Computed values

We ran r²SCAN on H at the Σ11 (113)[1-10] symmetric tilt grain boundary in fcc Rh (1.19 solute atoms per nm²) (remark: this method missed its lab check) and found that its segregation energy at the most favorable segregation site, referenced to the lowest-energy bulk Rh site (negative means segregation is favorable) is -0.17 eV.